1. Rh$_{2}$Ge [Pnma, No. 62]: r2SCAN electrons per atom (filled shells, Rh 4d) 8.3, band centre from the Fermi level (filled shells, Rh 4d) -2.75 eV, electrons per atom (filled shells, Ge 4s) 1.3, band centre from the Fermi level (filled shells, Ge 4s) -9.83 eV, electrons per atom (filled shells, Ge 4p) 2.6, band centre from the Fermi level (filled shells, Ge 4p) -4.59 eV
2. K$_{10}$PbHf$_{3}$Mo$_{12}$O$_{48}$ [R$\bar{3}$, No. 148]: r2SCAN electrons per atom (filled shells, Hf 5d) 1.6, band centre from the valence band top (filled shells, Hf 5d) -4.10 eV, electrons per atom (filled shells, Mo 4d) 3.4, band centre from the valence band top (filled shells, Mo 4d) -4.26 eV, electrons per atom (filled shells, O 2p) 4.8, band centre from the valence band top (filled shells, O 2p) -2.63 eV